First-principles data

monoclinic HfO2 (P21/c), interstitial H next to interstitial N, net spin 1 μB at charge +1 and 0 μB at charge 0, in a metastable form at charge +1 by HSE06 (remark: one charge is never the lowest (negative U); the host also self-traps holes; such barriers missed their lab check, and real ones can be far lower) -> classical hole-capture energy barrier from the crossing of the configuration-coordinate curves, initial charge 0 0.00 eV, Marcus barrier for hole capture in charge state 0 0.01 eV
beta-Ga₂O₃ (C2/m, monoclinic), N replacing O (NO), O site type: 3 × Ga at mean 1.91 Å, spin polarization 0 μB at q = +3 and 1 μB at q = +2, metastable minimum used for q = +3 by DD-r²SCAN (remark: one charge is never the lowest (negative U); a lower electronic state was found; the host also self-traps holes; such barriers missed their lab check, and real ones can be far lower) -> classical hole-capture energy barrier from the crossing of the configuration-coordinate curves, initial charge +2 0.02 eV, Marcus barrier for hole capture in charge state +2 0.03 eV
β-Si₃N₄, Si vacancy (VSi), total magnetization (μB): 1 for q = -3, 0 for q = -4 by r2SCAN (remark: an unsure charge correction; such barriers missed their lab check, and real ones can be far lower) -> height of the crossing point above the initial-state minimum in the configuration coordinate diagram, electron capture at q = -3 0.52 eV, activation barrier for capture of an electron at charge -3, Marcus model 0.72 eV, Marcus barrier for hole capture in charge state -4 1.50 eV
Si-I, Re on a lattice site (ReSi), total magnetization (μB): 1 for q = 0, 0 for q = -1 by HSE06 (remark: from an extrapolated curve; such barriers missed their lab check, and real ones can be far lower) -> classical hole-capture energy barrier from the crossing of the configuration-coordinate curves, initial charge -1 0.93 eV
ZnGaInO₄ (P2/m, monoclinic), vacancy-Li pair (VO–LiZn), cation-ordered model, O sublattice site surrounded by 3 In + 1 Zn at 2.12 Å on average, spin moment 0 μB at charge +1 and 1 μB at charge 0, higher-energy local minimum at charge +1 by DD-r²SCAN (remark: one charge is never the lowest (negative U); such barriers missed their lab check, and real ones can be far lower) -> classical hole-capture energy barrier from the crossing of the configuration-coordinate curves, initial charge 0 1.52 eV
wurtzite GaN, Ga-on-N antisite defect (GaN), total magnetization (μB): 2 for q = 0, 1 for q = -1 by HSE06 (remark: from an extrapolated curve; such barriers missed their lab check, and real ones can be far lower) -> height of the crossing point above the initial-state minimum in the configuration coordinate diagram, electron capture at q = 0 0.00 eV, classical hole-capture energy barrier from the crossing of the configuration-coordinate curves, initial charge -1 2.15 eV
α-quartz SiO2 (P3221), Nb on Si's site, net spin 0 μB at charge +1 and 1 μB at charge 0 by DD-r²SCAN (remark: the carrier changes its orbital on the way; from an extrapolated curve; such barriers missed their lab check, and real ones can be far lower) -> height of the crossing point above the initial-state minimum in the configuration coordinate diagram, electron capture at q = +1 1.39 eV
wurtzite AlN (P6₃mc, hexagonal), vacancy-Y pair (VAl–YAl), M_tot = 1 μ_B at q = -2, M_tot = 0 μ_B at q = -3, metastable state at q = -2 by HISS (remark: from an extrapolated curve; such barriers missed their lab check, and real ones can be far lower) -> classical hole-capture energy barrier from the crossing of the configuration-coordinate curves, initial charge -3 2.34 eV
4H-SiC (P63mc), P on C's site next to a vacancy of Si, on the hexagonal site of C and the quasi-cubic site of Si, net spin 1 μB at charge -2 and 0 μB at charge -3, in a metastable form at charge -3 by r2SCAN (remark: the same atoms are lower as another defect; such barriers missed their lab check, and real ones can be far lower) -> height of the crossing point above the initial-state minimum in the configuration coordinate diagram, electron capture at q = -2 0.03 eV, activation barrier for capture of an electron at charge -2, Marcus model 0.03 eV